DFT results

| formula | space group | case | method | volume [Å^3/atom] |
|---|---|---|---|---|
| MnFeNi4Ga2 | P4/mmm | +3% uniaxial strain along [001] | SevenNet-0 (machine-learned potential) | 12.0 |